We ran PBE0-D3(BJ) on the gas-phase reaction GeCl(NH2)3 → GeCl(NH2)2 + NH2 and found that its Ge-N distance to the leaving ligand in the reactant is 1.811 Å, its total Wiberg-Mayer bond order to the leaving ligand is 0.90, its relaxed force constant of the bond that breaks is 344 N/m, its Bader charge on the leaving ligand in the reactant is -0.51 e and its electronic dissociation energy to unrelaxed fragments is 384 kJ/mol.
When the gas-phase reaction GeMe3(NHMe) → GeMe3 + NHMe is calculated with PBE0-D3(BJ), the Ge-N distance to the leaving ligand in the reactant is 1.847 Å, the total Wiberg-Mayer bond order to the leaving ligand is 0.86, the relaxed force constant of the bond that breaks is 307 N/m, the Bader charge on the leaving ligand in the reactant is -0.56 e and the electronic dissociation energy to unrelaxed fragments is 344 kJ/mol.
We ran PBE0-D3(BJ) on the gas-phase reaction GeF4(NHMe2) → GeF4 + HNMe2 and found that its Ge-N distance to the leaving ligand in the reactant is 2.104 Å, its total Wiberg-Mayer bond order to the leaving ligand is 0.42, its relaxed force constant of the bond that breaks is 102 N/m, its Bader charge on the leaving ligand in the reactant is 0.20 e and its electronic dissociation energy to unrelaxed fragments is 187 kJ/mol.
When the gas-phase reaction Ge(NEtMe)4 → Ge(NEtMe)3 + NEtMe is calculated with PBE0-D3(BJ), the Ge-N distance to the leaving ligand in the reactant is 1.824 Å, the total Wiberg-Mayer bond order to the leaving ligand is 0.83, the relaxed force constant of the bond that breaks is 338 N/m, the Bader charge on the leaving ligand in the reactant is -0.55 e and the electronic dissociation energy to unrelaxed fragments is 330 kJ/mol.
When the gas-phase reaction GeCl3(NC4H8) → GeCl3 + NC4H8 (NC4H8: pyrrolidino) is calculated with PBE0-D3(BJ), the Ge-N distance to the leaving ligand in the reactant is 1.794 Å, the total Wiberg-Mayer bond order to the leaving ligand is 0.89, the relaxed force constant of the bond that breaks is 351 N/m, the Bader charge on the leaving ligand in the reactant is -0.43 e and the electronic dissociation energy to unrelaxed fragments is 313 kJ/mol.
We ran PBE0-D3(BJ) on the gas-phase reaction GeCl2(NH3) → GeCl2 + NH3 and found that its Ge-N distance to the leaving ligand in the reactant is 2.181 Å, its total Wiberg-Mayer bond order to the leaving ligand is 0.49, its relaxed force constant of the bond that breaks is 78 N/m, its Bader charge on the leaving ligand in the reactant is 0.14 e and its electronic dissociation energy to unrelaxed fragments is 103 kJ/mol.